Within r2SCAN on HSE06 geometries, the Ni(C) defect in C [#227] (charge -1, spin 3/2, about Td symmetry, nucleus: Ni with 4 C at 1.77 Å, part of the defect and with the most spin) is found to have a net spin on the atom (in its Voronoi cell) of 1.335 electrons.
The Cd(Sn) defect in rutile SnO₂ (charge +1, spin 3/2, about C1 symmetry, nucleus: Sn with 6 O at 2.01 to 2.11 Å, 2.11 Å from the atom with the most spin, mean of 2 alike) was studied in DFT-HSE06, where its net spin on the atom (in its Voronoi cell) equals -0.008 electrons, its net s spin on the atom (in its PAW sphere) equals -0.006 electrons, its net p spin on the atom (in its PAW sphere) equals -0.009 electrons and its net f spin on the atom (in its PAW sphere) equals 0.002 electrons.
The Ti(Hf) defect in ferroelectric orthorhombic HfO₂ (charge -2, spin 1, about C1 symmetry, nucleus: Hf with 7 O at 2.04 to 2.23 Å, 3.88 Å from the atom with the most spin) was studied in PBEsol on HSE06 geometries (remark: the electron may be partly the host's own), where its net spin on the atom (in its Voronoi cell) equals 0.008 electrons.
S on Si's site in zinc-blende SiGe [F-43m] (an ordered alloy, charge +1, spin 1/2, about Td symmetry, nucleus: Ge with 4 Si at 2.40 to 2.41 Å, 3.83 Å from the atom with the most spin, mean of 12 alike) was studied in r2SCAN on HSE06 geometries, where its net spin on the atom (in its Voronoi cell) equals 0.009 electrons.
Within PBEsol on HSE06 geometries, W(Hf)–Y(Hf) in HfZrO₄ [#7] (polar orthorhombic phase, Hf and Zr in alternate (001) planes, charge -1, spin 1, about C1 symmetry, nucleus: Zr with 7 O at 2.05 to 2.24 Å, 3.43 Å from the atom with the most spin) is found to have a net spin on the atom (in its Voronoi cell) of 0.012 electrons.
Within r2SCAN on HSE06 geometries, Si on C's site next to interstitial O in 4H-SiC [P63mc] (4H polytype, charge -1, spin 1/2, on the hexagonal site of C, about Cs symmetry, nucleus: C with 4 Si at 1.88 to 1.89 Å, 3.22 Å from the atom with the most spin) (remark: this charge is never the stable one) is found to have a net spin on the atom (in its Voronoi cell) of 0.047 electrons.
F(O)–Nb(Zr) in monoclinic ZrO₂ (charge +1, spin 1/2, on the O site with 3 Zr at a mean 2.09 Å, about C1 symmetry, nucleus: Nb with 6 O at 1.99 to 2.22 Å and 1 F at 2.23 Å, part of the defect and with the most spin) was studied in PBEsol on HSE06 geometries, where its net spin on the atom (in its Voronoi cell) equals 0.701 electrons.
Within DFT-HSE06, the Co(La) defect in hexagonal La₂O₃ (charge -1, spin 3/2, about C3v symmetry, nucleus: La with 8 O at 2.35 to 3.24 Å, 5.32 Å from the atom with the most spin) is found to have a net spin on the atom (in its Voronoi cell) of 0.002 electrons.